Simulation summary

compound & case & functional & remark & result \\
\hline
MoF$_{6}$* → MoF$_{5}$* + F* on Mo(110) precovered with 10.7 CO/nm² & cell cross-section 1.12 nm^2 & harmonic transition-state theory on RPBE//rev-vdW-DF2 & may be too fast, as any rise to the separated fragments isn't counted; the reactant is unbound in this method, so this means little & log10 of the forward rate constant in s⁻¹ (200 °C) 8.6; log10 of the forward rate constant in s⁻¹ (300 °C) 9.2; log10 of the forward rate constant in s⁻¹ (400 °C) 9.6 \\
reaction Ru(cymene)(chd)* → Ru(cyclo[C(CH(CH2)(CH3))CHCHC(CH3)CHCH])(chd)* + H* on Ru(10-15) precovered with 5.9 O per nm² & 1.69 nm² cell, chd: 1,3-cyclohexadiene, cymene: p-cymene & harmonic transition-state theory on rev-vdW-DF2 & this method missed its lab check on clean surfaces' barriers; the layer rearranges into a higher form than its reference, and a lower one may exist; an adsorbate's ring lies on the surface, and has nearly left its metal; an adsorbed state may be short-lived; it may split as it lands; the search may have missed a lower arrangement of the layer; may be too fast, as any rise to the separated fragments isn't counted & log10 of the forward rate constant in s⁻¹ (200 °C) 7.5; log10 of the forward rate constant in s⁻¹ (300 °C) 8.3; log10 of the forward rate constant in s⁻¹ (400 °C) 8.9 \\
dissociation of adsorbed CH$_{2}$ICH into adsorbed CH$_{2}$CH and I on W(110) & - & harmonic transition-state theory on r2SCAN+rVV10//rev-vdW-DF2 & the same calculation in rev-vdW-DF2 missed its lab check on barriers; the saddle is mainly another motion than the bond's breaking & log10 of the forward rate constant in s⁻¹ (200 °C) 12.1; log10 of the forward rate constant in s⁻¹ (300 °C) 12.2; log10 of the forward rate constant in s⁻¹ (400 °C) 12.2; log10 of the backward rate constant in s⁻¹ (300 °C, per site at unit coverages) -12.4 \\
the reaction CH3O* → HCHO* + H* on Ir(100) & - & harmonic transition-state theory on rev-vdW-DF2 & this method missed its lab check on barriers & log10 of the forward rate constant in s⁻¹ (200 °C) 8.1; log10 of the forward rate constant in s⁻¹ (300 °C) 8.9; log10 of the forward rate constant in s⁻¹ (400 °C) 9.5; log10 of the backward rate constant in s⁻¹ (300 °C, per site at unit coverages) 4.4 \\
reaction NH$_{3}$(a) + Br(a) → NH$_{2}$(a) + HBr(a) on Sc/Si-terminated (010) ScSi (axis setting c < a < b) & - & harmonic transition-state theory on r2SCAN+rVV10//rev-vdW-DF2 & the same calculation in rev-vdW-DF2 missed its lab check on barriers; a lower minimum lies just before the saddle & log10 of the forward rate constant in s⁻¹ (200 °C, per site at unit coverages) -14.9; log10 of the forward rate constant in s⁻¹ (300 °C, per site at unit coverages) -10.1; log10 of the forward rate constant in s⁻¹ (400 °C, per site at unit coverages) -6.8 \\
CH$_{3}$* → CH$_{2}$* + H* on Al/Cu-terminated η2-CuAl(001) (axes b < c < a) & - & harmonic transition-state theory on optB88-vdW//rev-vdW-DF2 & the same calculation in rev-vdW-DF2 missed its lab check on barriers & log10 of the forward rate constant in s⁻¹ (200 °C) -5.3; log10 of the forward rate constant in s⁻¹ (300 °C) -2.2; log10 of the forward rate constant in s⁻¹ (400 °C) -0.1; log10 of the backward rate constant in s⁻¹ (300 °C, per site at unit coverages) 0.9 \\
surface reaction Al(C$_{2}$H$_{5}$)$_{3}$Cl* + Cu* → Al(C$_{2}$H$_{5}$)$_{2}$Cl* + Cu(C$_{2}$H$_{5}$)* on θ-CuAl$_{2}$(101) with a mixed Al/Cu surface termination & - & harmonic transition-state theory on optB88-vdW//rev-vdW-DF2 & the same calculation in rev-vdW-DF2 missed its lab check on barriers; only an estimate, as no saddle converged & log10 of the forward rate constant in s⁻¹ (200 °C, per site at unit coverages) 8.2; log10 of the forward rate constant in s⁻¹ (300 °C, per site at unit coverages) 8.8; log10 of the forward rate constant in s⁻¹ (400 °C, per site at unit coverages) 9.2; log10 of the backward rate constant in s⁻¹ (300 °C, per site at unit coverages) 4.7 \\
the reaction SiHI2* → SiI2* + H* on Si-terminated Mo3Si(110) precovered with 5.9 O per nm² & 1.35 nm² cell & harmonic transition-state theory on r2SCAN+rVV10//rev-vdW-DF2 & the same calculation in rev-vdW-DF2 missed its lab check on clean surfaces' barriers; the layer rearranges into a higher form than its reference, and a lower one may exist & log10 of the forward rate constant in s⁻¹ (200 °C) 3.3; log10 of the forward rate constant in s⁻¹ (300 °C) 5.1; log10 of the forward rate constant in s⁻¹ (400 °C) 6.3 \\
reaction Al(C2H5)2(EtCp)* → Al(C2H5)2* + (EtCp)* on Al/Co-terminated CoAl(110) & - & harmonic transition-state theory on r2SCAN+rVV10//rev-vdW-DF2 & the same calculation in rev-vdW-DF2 missed its lab check on barriers; an adsorbate's ring lies on the surface, and has nearly left its metal; the energy of spin polarization is rev-vdW-DF2's; the slab's lower magnetic state isn't used & log10 of the forward rate constant in s⁻¹ (200 °C) 7.3; log10 of the forward rate constant in s⁻¹ (300 °C) 8.6; log10 of the forward rate constant in s⁻¹ (400 °C) 9.5 \\
reaction Mo(Cp)* + H* → Mo* + CpH* on Si-terminated Mo5Si3(110) & - & harmonic transition-state theory on r2SCAN+rVV10//rev-vdW-DF2 & the same calculation in rev-vdW-DF2 missed its lab check on barriers & log10 of the forward rate constant in s⁻¹ (200 °C, per site at unit coverages) -29.2; log10 of the forward rate constant in s⁻¹ (300 °C, per site at unit coverages) -21.9; log10 of the forward rate constant in s⁻¹ (400 °C, per site at unit coverages) -16.7; log10 of the backward rate constant in s⁻¹ (300 °C, per site at unit coverages) 0.2 \\
SiCl$_{2}$CH$_{3}$* dissociation into CH$_{3}$* and SiCl$_{2}$* on the Co/Si-terminated CoSi$_{2}$(110) surface & - & harmonic transition-state theory on optB88-vdW//rev-vdW-DF2 & the same calculation in rev-vdW-DF2 missed its lab check on barriers & log10 of the forward rate constant in s⁻¹ (200 °C) 1.3; log10 of the forward rate constant in s⁻¹ (300 °C) 3.2; log10 of the forward rate constant in s⁻¹ (400 °C) 4.5; log10 of the backward rate constant in s⁻¹ (300 °C, per site at unit coverages) 5.8 \\
SiClOCH(CH$_{3}$)$_{2}$* dissociation into CH$_{3}$CH(CH$_{3}$)O* and SiCl* on the Si/Ti-terminated Ti$_{5}$Si$_{3}$(0001) surface & - & harmonic transition-state theory on r2SCAN+rVV10//rev-vdW-DF2 & the same calculation in rev-vdW-DF2 missed its lab check on barriers; run without spin, with rev-vdW-DF2's change with spin added; the program warned about an electronic state; the barrier may be too low, as DFT didn't follow the whole path & log10 of the forward rate constant in s⁻¹ (200 °C) 5.9; log10 of the forward rate constant in s⁻¹ (300 °C) 7.2; log10 of the forward rate constant in s⁻¹ (400 °C) 8.1; log10 of the backward rate constant in s⁻¹ (300 °C, per site at unit coverages) 0.7 \\
the reaction Ni(iPr-amd)2* → Ni(CH3CH(CH3)NC(CH2)NCH(CH3)CH3)(iPr-amd)* + H* on Ni/Si-terminated NiSi(111) precovered with 2.6 H per nm² & 1.54 nm² cell, iPr-amd: N,N'-diisopropylacetamidinate & harmonic transition-state theory on rev-vdW-DF2 & this method missed its lab check on clean surfaces' barriers; the layer rearranges into a higher form than its reference, and a lower one may exist; the barrier may be far too high, as the path may not begin at the reactant's lowest pose; may be too fast, as any rise to the separated fragments isn't counted & log10 of the forward rate constant in s⁻¹ (200 °C) -3.4; log10 of the forward rate constant in s⁻¹ (300 °C) -0.6; log10 of the forward rate constant in s⁻¹ (400 °C) 1.4 \\
dissociation of adsorbed Ta(CH$_{3}$)NCl$_{2}$ to adsorbed TaNCl$_{2}$ and CH$_{3}$ on N-terminated ε-TaN(10-11) & - & harmonic transition-state theory on RPBE//rev-vdW-DF2 & an earlier saddle may be higher & log10 of the forward rate constant in s⁻¹ (200 °C) 5.4; log10 of the forward rate constant in s⁻¹ (300 °C) 6.7; log10 of the forward rate constant in s⁻¹ (400 °C) 7.5; log10 of the backward rate constant in s⁻¹ (300 °C, per site at unit coverages) 1.4 \\
Br loss from TiBr$_{4}$* to give TiBr$_{3}$* and Br* on Si-terminated C49-TiSi$_{2}$(021) (a axis shortest, b axis longest) & - & harmonic transition-state theory on optB88-vdW//rev-vdW-DF2 & the same calculation in rev-vdW-DF2 missed its lab check on barriers; an adsorbed state has a lower form, perhaps behind a barrier; DFT didn't follow the whole path & log10 of the forward rate constant in s⁻¹ (200 °C) 11.6; log10 of the forward rate constant in s⁻¹ (300 °C) 11.8; log10 of the forward rate constant in s⁻¹ (400 °C) 11.8 \\
AlH–aminoalkoxide bond scission, AlH(dmap)* → AlH* + dmap*, on the aluminum-terminated NiAl(100) surface & dmap: 1-dimethylamino-2-propoxide & harmonic transition-state theory on rev-vdW-DF2 & this method missed its lab check on barriers & log10 of the forward rate constant in s⁻¹ (200 °C) 0.5; log10 of the forward rate constant in s⁻¹ (300 °C) 2.7; log10 of the forward rate constant in s⁻¹ (400 °C) 4.3; log10 of the backward rate constant in s⁻¹ (300 °C, per site at unit coverages) 1.6 \\
reaction AlH(CH3)2* → Al(CH3)2* + H* on Al-terminated γ-TiAl(110) precovered with 7.3 I per nm² & cell cross-section 1.37 nm^2 & harmonic transition-state theory on r2SCAN+rVV10//rev-vdW-DF2 & the same calculation in rev-vdW-DF2 missed its lab check on clean surfaces' barriers; the surface itself rearranges; the layer rearranges into a lower form than its reference; an adsorbed state may be short-lived; the layer has a lower arrangement that the search missed; counts from the reactant's rearranged layer; the search may have missed a lower arrangement of the layer; may include a further rebuilding of the surface; the barrier may be too low, as DFT didn't follow the whole path; the slab's lower magnetic state isn't used & log10 of the forward rate constant in s⁻¹ (200 °C) 9.1; log10 of the forward rate constant in s⁻¹ (300 °C) 9.7; log10 of the forward rate constant in s⁻¹ (400 °C) 10.1; log10 of the backward rate constant in s⁻¹ (300 °C, per site at unit coverages) 0.3 \\
reaction Co(acac)3* → Co(CH3C(O)CHC(CH2)O)(acac)2* + H* on Co/Si-terminated CoSi(100) precovered with 5.1 Cl per nm² & 1.56 nm² cell, acac: acetylacetonate & harmonic transition-state theory on optB88-vdW//rev-vdW-DF2 & the same calculation in rev-vdW-DF2 missed its lab check on clean surfaces' barriers; may be too fast, as any rise to the separated fragments isn't counted & log10 of the forward rate constant in s⁻¹ (200 °C) -8.7; log10 of the forward rate constant in s⁻¹ (300 °C) -5.8; log10 of the forward rate constant in s⁻¹ (400 °C) -3.7; log10 of the reaction probability per collision from the gas (300 °C, if the layer doesn't block it) -16.9 \\
the reaction Hf(NH3)Cp2Cl* → Hf(HCl)(NH2)Cp2* on Hf/N-terminated HfN(100) & - & harmonic transition-state theory on rev-vdW-DF2 & this method missed its lab check on barriers; only an estimate, as no saddle converged; a reactant or product has no intact minimum & log10 of the forward rate constant in s⁻¹ (200 °C) -8.0; log10 of the forward rate constant in s⁻¹ (300 °C) -4.1; log10 of the forward rate constant in s⁻¹ (400 °C) -1.4 \\
reaction PtO(MeCp)* → PtO* + (MeCp)* on Pt(111) & - & harmonic transition-state theory on r2SCAN+rVV10//rev-vdW-DF2 & the same calculation in rev-vdW-DF2 missed its lab check on barriers; an adsorbate's ring lies on the surface, and has nearly left its metal; may include the slab's own magnetism; the barrier may be far too high, as the path may not begin at the reactant's lowest pose & log10 of the forward rate constant in s⁻¹ (200 °C) 5.3; log10 of the forward rate constant in s⁻¹ (300 °C) 6.8; log10 of the forward rate constant in s⁻¹ (400 °C) 7.8 \\
the reaction Al(EtCp)* → Al* + (EtCp)* on Al-terminated Ni2Al3(10-11) & - & harmonic transition-state theory on optB88-vdW//rev-vdW-DF2 & the same calculation in rev-vdW-DF2 missed its lab check on barriers; DFT didn't follow the whole path & log10 of the forward rate constant in s⁻¹ (200 °C) 6.5; log10 of the forward rate constant in s⁻¹ (300 °C) 7.3; log10 of the forward rate constant in s⁻¹ (400 °C) 7.9; log10 of the backward rate constant in s⁻¹ (300 °C, per site at unit coverages) 1.4; log10 of the reaction probability per collision from the gas (300 °C) 0.0 \\
the reaction HCl* → Cl* + H* on Al-terminated Al3Ta(110) precovered with 8.6 Cl per nm² & 1.4 nm² cell & harmonic transition-state theory on RPBE//rev-vdW-DF2 & the surface itself rearranges; the layer has a lower arrangement that the search missed; may include a further rebuilding of the surface & log10 of the forward rate constant in s⁻¹ (200 °C) -0.1; log10 of the forward rate constant in s⁻¹ (300 °C) 2.0; log10 of the forward rate constant in s⁻¹ (400 °C) 3.5 \\
dissociation of adsorbed CF$_{3}$C(O)CCOH into adsorbed CF$_{3}$C(O)CCO and H on Rh(100) & - & harmonic transition-state theory on rev-vdW-DF2 & this method missed its lab check on barriers & log10 of the forward rate constant in s⁻¹ (200 °C) 2.5; log10 of the forward rate constant in s⁻¹ (300 °C) 4.5; log10 of the forward rate constant in s⁻¹ (400 °C) 5.8; log10 of the backward rate constant in s⁻¹ (300 °C, per site at unit coverages) 3.4; log10 of the reaction probability per collision from the gas (300 °C) 0.0 \\
Ni(CH$_{2}$CHCH$_{2}$)$_{2}$* → Ni(CH$_{2}$CHCH$_{2}$)(CH$_{2}$CHCH)* + H* on NiSi$_{2}$(111), Si-terminated, 5.2 CH$_{3}$ nm⁻² precoverage & cell cross-section 1.15 nm^2 & harmonic transition-state theory on rev-vdW-DF2 & this method missed its lab check on clean surfaces' barriers; may be too fast, as any rise to the separated fragments isn't counted & log10 of the forward rate constant in s⁻¹ (200 °C) 0.0; log10 of the forward rate constant in s⁻¹ (300 °C) 2.3; log10 of the forward rate constant in s⁻¹ (400 °C) 3.8; log10 of the reaction probability per collision from the gas (300 °C, if the layer doesn't block it) -3.2 \\
reaction cyclo[C(CH3)CH2CH2CHCH]* → MeCpH* + H* on Si-terminated HfSi(210) (axes b < c < a) & MeCpH: 1-methylcyclopentadiene & harmonic transition-state theory on optB88-vdW//rev-vdW-DF2 & the same calculation in rev-vdW-DF2 missed its lab check on barriers & log10 of the forward rate constant in s⁻¹ (200 °C) 8.3; log10 of the forward rate constant in s⁻¹ (300 °C) 9.2; log10 of the forward rate constant in s⁻¹ (400 °C) 9.8; log10 of the backward rate constant in s⁻¹ (300 °C, per site at unit coverages) 8.9 \\
Langmuir–Hinshelwood step Co(tmeda)(CH$_{3}$)Cl* + H* → Co(tmeda)Cl* + CH$_{4}$* on Co(0001) & tmeda: tetramethylethylenediamine & harmonic transition-state theory on optB88-vdW//rev-vdW-DF2 & the same calculation in rev-vdW-DF2 missed its lab check on barriers; the barrier may be far too high, as the path may not begin at the reactant's lowest pose; only an estimate, as no saddle converged; further bonds break past the saddle & log10 of the forward rate constant in s⁻¹ (200 °C, per site at unit coverages) -4.0; log10 of the forward rate constant in s⁻¹ (300 °C, per site at unit coverages) -1.1; log10 of the forward rate constant in s⁻¹ (400 °C, per site at unit coverages) 0.9 \\
NbBr$_{5}$* → NbBr$_{4}$* + Br* on Si-terminated NbSi$_{2}$(10-12) with 6.5 Br nm⁻² preadsorbed & cell cross-section 1.53 nm^2 & harmonic transition-state theory on RPBE//rev-vdW-DF2 & the surface itself rearranges; the barrier may be far too high, as the top wasn't joined to the reactant; no saddle, as the path falls straight to the products; may be too fast, as any rise to the separated fragments isn't counted; the reactant is unbound in this method, so this means little & log10 of the forward rate constant in s⁻¹ (200 °C) 5.2; log10 of the forward rate constant in s⁻¹ (300 °C) 6.5; log10 of the forward rate constant in s⁻¹ (400 °C) 7.4 \\
splitting of surface-bound Mo(NH$_{3}$)I$_{2}$ into surface-bound Mo(NH$_{3}$)I and one iodine adatom on the (001) face of beta-Mo$_{2}$N terminated by molybdenum and nitrogen & - & harmonic transition-state theory on r2SCAN+rVV10//rev-vdW-DF2 & the same calculation in rev-vdW-DF2 missed its lab check on barriers; the saddle has no imaginary mode on a rigid slab; the saddle is mainly another motion than the bond's breaking & log10 of the forward rate constant in s⁻¹ (200 °C) 12.4; log10 of the forward rate constant in s⁻¹ (300 °C) 12.4; log10 of the forward rate constant in s⁻¹ (400 °C) 12.5; log10 of the backward rate constant in s⁻¹ (300 °C, per site at unit coverages) 9.3 \\
the reaction SiBr2I* → SiBrI* + Br* on Si-terminated ZrSi2(021) (axes c < a < b) & - & harmonic transition-state theory on rev-vdW-DF2 & this method missed its lab check on barriers; the saddle is mainly another motion than the bond's breaking & log10 of the forward rate constant in s⁻¹ (200 °C) 8.4; log10 of the forward rate constant in s⁻¹ (300 °C) 9.0; log10 of the forward rate constant in s⁻¹ (400 °C) 9.4; log10 of the backward rate constant in s⁻¹ (300 °C, per site at unit coverages) 2.1 \\
the reaction MoI4* + SiH3* → MoI3* + SiH3I* on Mo/Si-terminated tetragonal MoSi2(110) & - & harmonic transition-state theory on RPBE//rev-vdW-DF2 & - & log10 of the forward rate constant in s⁻¹ (200 °C, per site at unit coverages) 6.5; log10 of the forward rate constant in s⁻¹ (300 °C, per site at unit coverages) 7.6; log10 of the forward rate constant in s⁻¹ (400 °C, per site at unit coverages) 8.3; log10 of the backward rate constant in s⁻¹ (300 °C, per site at unit coverages) 9.0 \\
CNC(CH3)NC* + O* → CNC(CH2)NC* + OH* on Ni(111) & - & harmonic transition-state theory on r2SCAN+rVV10//rev-vdW-DF2 & the same calculation in rev-vdW-DF2 missed its lab check on barriers & log10 of the forward rate constant in s⁻¹ (200 °C, per site at unit coverages) 0.3; log10 of the forward rate constant in s⁻¹ (300 °C, per site at unit coverages) 2.4; log10 of the forward rate constant in s⁻¹ (400 °C, per site at unit coverages) 3.8; log10 of the backward rate constant in s⁻¹ (300 °C, per site at unit coverages) 7.9 \\
the reaction Al(N(CH3)2)2(MeCp)* → Al(N(CH3)2)2* + (MeCp)* on Al-terminated D023-ZrAl3(110) & - & harmonic transition-state theory on optB88-vdW//rev-vdW-DF2 & the same calculation in rev-vdW-DF2 missed its lab check on barriers & log10 of the forward rate constant in s⁻¹ (200 °C) 7.6; log10 of the forward rate constant in s⁻¹ (300 °C) 8.5; log10 of the forward rate constant in s⁻¹ (400 °C) 9.1; log10 of the backward rate constant in s⁻¹ (300 °C, per site at unit coverages) 5.1; log10 of the reaction probability per collision from the gas (300 °C) 0.0 \\